1. orthorhombic AgInSSe (I2<sub>1</sub>2<sub>1</sub>2<sub>1</sub>, orthorhombic): SevenNet-0 (machine-learned potential) ΔH<sub>mix</sub> relative to AgInSe<sub>2</sub> (I-42d) and AgInS<sub>2</sub> (I-42d) 2.994 meV/atom